[GGA-PBE] orthorhombic HgO6SrTi2 (No. 71): elastic shear modulus = 89 GPa, elastic modulus (E) = 229 GPa
[r²SCAN] epsilon-In2S3: elastic shear modulus = 28 GPa, elastic modulus (E) = 74 GPa
[r²SCAN] tetragonal HLaOSe (No. 129): elastic shear modulus = 12 GPa, elastic modulus (E) = 31 GPa
[r²SCAN] tetragonal BeO4W (No. 88), non-spin-polarized: elastic shear modulus = 120 GPa, elastic modulus (E) = 311 GPa
[r²SCAN] tetragonal Ru3Ti2W3 (No. 123): elastic shear modulus = 120 GPa, elastic modulus (E) = 314 GPa
[GGA-PBE] L12 LuPt3 (Pm-3m): elastic shear modulus = 79.6 GPa, elastic modulus (E) = 208 GPa
[r²SCAN] tetragonal NOTi2 (No. 141): elastic shear modulus = 93.5 GPa, elastic modulus (E) = 248 GPa
[r²SCAN] rhombohedral Hf3Se (No. 160): elastic shear modulus = 70 GPa, elastic modulus (E) = 176 GPa
[r²SCAN] trigonal C3Ti2V (No. 164): elastic shear modulus = 211 GPa, elastic modulus (E) = 507 GPa
[r²SCAN] hexagonal SiYZn (No. 187): elastic shear modulus = 72 GPa, elastic modulus (E) = 171 GPa
[r²SCAN] BaIr2Ga2 (I4/mmm): elastic shear modulus = 46 GPa, elastic modulus (E) = 114 GPa
[r²SCAN] K2NiF4-type Ba2O4Zr: elastic shear modulus = 59.4 GPa, elastic modulus (E) = 152 GPa
[r²SCAN] rhombohedral Os3Te8 (No. 148): elastic shear modulus = 56.7 GPa, elastic modulus (E) = 136 GPa
[r2SCAN+rVV10] hexagonal Gd2In (No. 194): elastic shear modulus = 28 GPa, elastic modulus (E) = 71 GPa
[r²SCAN] KSnI3 (Cmcm): elastic shear modulus = 7 GPa, elastic modulus (E) = 18 GPa
[GGA-PBE] orthorhombic PtSiTi (No. 62): elastic shear modulus = 96 GPa, elastic modulus (E) = 246 GPa